{"formula": "Mo2Nb3W2", "sg": "R-3m", "case": "(10-11) face, 11.5 Å thick film", "xc": "HSE06", "work function [eV]": 4.07}
{"formula": "CInSc3", "sg": "R-3m", "case": "B_C, 1/7 substitution", "xc": "r2SCAN", "lattice constant a [Å]": 6.452, "lattice constant c [Å]": 7.900, "mean distance from the doped site to its 6 nearest neighbours [Å]": 2.317, "change in volume per atom [%]": 1.277}
{"formula": "Ba2LaO6Ru", "sg": "P-1", "case": "As_O (site 3 of 3), 1/18 substitution", "xc": "r2SCAN+rVV10", "remark": "not the ground state", "substitution energy [eV]": 5.70}
{"formula": "Ir2Ti", "sg": "Cmmm", "xc": "optB88-vdW", "remark": "doubtful: it includes the strain energy of another functional's geometry", "energy of formation [eV/atom]": -0.82}